Calculated properties

| Formula | Symmetry | System | Theory | Result |
|---|---|---|---|---|
| CsRbLa2O4 | P-6m2 | -3% uniaxial strain along [1-100] | DFT-HSE06 | mean lateral strain ε_lat 0.835 % |
| CdHfO3 | R-3, #148 | at the lattice parameters of CaHfO3 | MACE-MPA-0 (machine-learned potential) | G_Hill 36.63 GPa; modulus of elasticity (Hill average) 100.1 GPa; elastic constant C11 229.4 GPa; elastic constant C12 118.6 GPa; elastic constant C13 72.63 GPa; elastic constant C33 166.4 GPa |